| formula | system | functional | remark | result |
|---|---|---|---|---|
| amorphous Al2O3 surface bearing 7.2 OH groups per nm² | reaction C6H6N* + H* → aniline at a full inhibitor layer of aniline (bound by aniline + OH* → C6H6N* + H2O; 4.5 per nm²), cell footprint 1.11 nm² | transition-state theory on r2SCAN+rVV10 | this method missed its lab check on layers' densities and losses; one patch of a glass that a learned potential made; the slab has a lower form | Arrhenius Ea of the forward reaction at 250 °C 0.15 eV; log10 of the forward pre-exponential factor (in s⁻¹) at 250 °C 12.7; log10(kf/s⁻¹) at 250 °C 11.3; log10 of the reverse rate constant in s⁻¹ at 250 °C 6.8; Arrhenius-form activation energy for release of the gaseous product from the surface at 250 °C 1.51 eV; log10(A_des / s⁻¹) for the gaseous product at 250 °C 18.8 |
| amorphous HfO2 with 6.7 OH per nm² | reaction C5HF6O2* + H* → Hhfac at a full inhibitor layer of hexafluoroacetylacetone (enol) (bound by Hhfac + OH* → C5HO2F6* + H2O; 2.5 per nm²), 1.19 nm² cell | transition-state theory on HSE06-D3(BJ)//r2SCAN+rVV10 | r2SCAN+rVV10 missed its lab check on layers' densities and losses; one patch of a glass that a learned potential made | Arrhenius Ea of the forward reaction at 250 °C 1.70 eV; log10(kf/s⁻¹) at 250 °C -3.0; log10 of the reverse rate constant in s⁻¹ at 250 °C 12.8 |
| amorphous SiO2 surface bearing 4.1 OH groups per nm² | reaction C4H11O3Si* + H* → Si(nBu)(OH)3 at a full inhibitor layer of butyltrihydroxysilane (bound by Si(nBu)(OH)3 + H* → SiC4H11O2* + H2O; 2.8 per nm²), cell footprint 1.45 nm² | transition-state theory on r2SCAN+rVV10 | this method missed its lab check on layers' densities and losses; a higher saddle may lie on the way; one patch of a glass that a learned potential made; the saddle covers only part of the step; the slab has a lower form | Arrhenius Ea of the forward reaction at 250 °C 1.83 eV; log10 of the forward pre-exponential factor (in s⁻¹) at 250 °C 13.9; log10(kf/s⁻¹) at 250 °C -3.7; log10 of the reverse rate constant in s⁻¹ at 250 °C 10.6 |